hcp Zr (30-34)[1-210] symmetric tilt grain boundary was studied in RPBE (remark: not checked against measurements; may depend on the cell's size), where its work of separation equals 2.53 J/m².
Within PBE0-D3(BJ)//ωB97X-D3(BJ), the reactant-complex minimum on the gas-phase potential energy surface for the oxidative addition IrCl(CO)2 + SiH2Cl2 → IrH(SiHCl2)Cl(CO)2 (singlet) (remark: not checked against measurements) is found to have an enthalpy at 298 K relative to the separated reactants of -68.0 kJ/mol.